At the OFR2 level, LaN2 in I4/mmm shows an electronic DOS in a window of about ±0.2 eV centered on the Fermi energy of 0.641 states/eV per atom and an average Fermi velocity of 4.615 10⁵ m/s. At the DFT-LDA level, CaYSi2 in Amm2, #38 shows a calculated band gap E_g of 0.00 eV. According to DFT (r2SCAN), Y2NS in R3m, #160 has a calculated band gap E_g of 0.00 eV. At the vdW-DF3-opt2 level, Hg2Zn3S2Te3 in R3m, #160 (keeping the Cd2Zn3S2Te3 lattice) shows a calculated band gap E_g of 0.00 eV. At the DFT (r2SCAN) level, Cd4S3Se in I4/mmm, #139 (under uniaxial strain of +1% in the [100] direction) shows a calculated band gap E_g of 0.42 eV. At the DFT (r2SCAN) level, MgP4O8 in P-1, #2 shows a formation energy from the elements of -1.51 eV/atom. According to DFT (r2SCAN), Ru4CuAl5 in P-6m2, #187 has an electrical resistivity at 300 K of 9.5 uOhm cm. According to MACE-MPA-0 (machine-learned potential), La2Rh6BC in Fm-3m, #225 (remark: without LO-TO splitting) has a highest Γ-point phonon frequency of 492 cm-1.